When F replacing O (F<sub>O</sub>) in NiC<sub>4</sub>N<sub>2</sub>H<sub>8</sub>O<sub>4</sub> (space group C2/m, monoclinic) (site fraction 1/8) is calculated with PBE0, the theoretical gap between filled and empty levels is 2.955 eV, the net spin moment of the cell is 5 μB and the largest spin moment on one atom is 1.735 μB.

When Ga<sub>8</sub>As<sub>5</sub>Sb<sub>3</sub> (space group P-4, tetragonal) is calculated with DFT (PBEsol), the theoretical gap between filled and empty levels is 0.114 eV.

When Si substituting for P (site 3 of 4) in In5Ga2P4As3 (space group Cm) (1 in 12) is calculated with mBEEF, the theoretical gap between filled and empty levels is 0.000 eV.

We ran HSE06 hybrid DFT on Cu substituting for Mn in MnIn2GeO6 (space group R3) (1 in 4) and found that its theoretical gap between filled and empty levels is 1.089 eV, its net spin moment of the cell is 16 μB and its largest spin moment on one atom is 4.561 μB.